crystal & space group & case & functional & remark & surface energy γ [J m⁻²] \\
\hline
NbZrO$_{4}$(001) slab & No. 12 & 12.8 Å film & r2SCAN-L & doubtful: it includes the strain energy of another functional's geometry & 0.82 \\
Ti$_{2}$C(100) slab & No. 62 & 19.8 Å film & HSE06 & doubtful: it includes the strain energy of another functional's geometry & 2.88 \\
Ti$_{3}$S(110) slab & No. 63 & 9.4 Å film & PET-MAD-S 1.6 (machine-learned potential) & - & 2.26 \\
RhIr$_{2}$Sc$_{4}$(0001) slab & No. 166 & 7.3 Å film & PBEsol & - & 1.20 \\